## Ni5Lu in P6/mmm, +1.2% (11-20) biaxial strain
revPBE results
magnetic moment: 0.23 μ_B/atom

## LiLaV2O7 in I-4m2, on the lattice of LiLaNb2O7
DFT (PBEsol) results
remark: doubtful: the gap is so narrow that the bands may be inverted
average electron effective mass: 0.41 m_0

## Ti2ZrBa3O9 in P4/mmm, -3.6% (001) biaxial strain
PET-OMAD-S (machine-learned potential) results
volume per atom: 12.6 Å^3/atom

## NbLa3O7 in Cmcm, +1% (001) biaxial strain
PET-OMat-S+D3(BJ) (machine-learned potential) results
E_strained − E_unstrained: 2.368 meV/atom
average of the two in-plane principal stresses (tension taken as positive): 2.415 GPa

## ordered W0.375Mo0.625N in P-6m2, at a pressure of 8 GPa
optB88-vdW results
average DOS within approximately ±0.4 eV of the Fermi level: 0.385 states/eV per atom

## WTaS4 in P-6m2
PBE+D3(BJ) results
volume per atom: 18.1 Å^3/atom

## Cs2Se3 in Cmc21
r2SCAN meta-GGA results
bulk modulus B0: 12 GPa

## ZrW3S4Te4 in P3m1
r²SCAN+D3(BJ) results
volume per atom: 22.2 Å^3/atom

## HgPbSSe in P3m1
DFT (PBE) results
remark: doubtful: the gap is so narrow that the bands may be inverted
directionally averaged hole effective mass (harmonic mean): 0.771 m_0

## GaInAl2O6 in P-6m2
DFT (PBEsol) results
remark: doubtful
directionally averaged hole effective mass (harmonic mean): 1.770 m_0

## Ge3N4 in I-43d, -2.25% (110) biaxial strain
MACE-MPA-0 (machine-learned potential) results
volume per atom: 11.4 Å^3/atom

## ordered W0.5Mo0.5Se2 in P-6m2, +1% (0001) biaxial strain
DFT-LDA results
remark: doubtful
average electron effective mass: 0.72 m_0

## ZrSc2BaO6 in P4/mmm
rSCAN results
computed energy band gap: 1.61 eV

## ordered Hf0.5Ti0.5N in P-6m2
PET-OMAD-S (machine-learned potential) results
remark: without LO-TO splitting
highest optical phonon frequency at Γ: 680 cm^-1

## SbSI in P21/m, [100] axis strained uniaxially by -1.5%
GW (G0W0 from PBE) results
remark: doubtful: the cells may differ in a second way, such as a distortion that only some of them made, so their differences needn't come from the stated change
computed energy band gap: 1.95 eV
experiment: unstrained SbSI (phase not stated): band gap = 1.8 eV (indirect, microrods)

## FeNiS4 in P2/m
DFT-LDA results
cell length a: 4.445 Å
unit-cell edge length b: 3.387 Å
unit cell dimension c: 5.362 Å
mass density: 4.994 g cm⁻³
average nearest-neighbor distance ⟨dNN⟩: 2.184 Å
cell angle beta (conventional cell): 91.33 degrees